First-principles data

the gas-phase reaction Cu(acac)(PF3) → Cu(acac) + PF3 (acac: acetylacetonato) was studied in ωB97M-V//PBE0-D3(BJ) (remark: this method missed its lab check), where its G(products) − G(reactants) at 500 K and 1 bar equals 46 kJ/mol and its G(products) − G(reactants) at 700 K and 1 bar equals 12 kJ/mol.